Calculated properties

Q: What does r2SCAN-D4//ωB97X-D3(BJ) give for an intermediate formed when TiI4 undergoes gas-phase ligand exchange with BCl3 to yield TiClI3 and BCl2I (singlet, both breaking and forming bonds present) (remark: not checked against measurements)?
A: The enthalpy at 298 K relative to the separated reactants is 44.2 kJ/mol.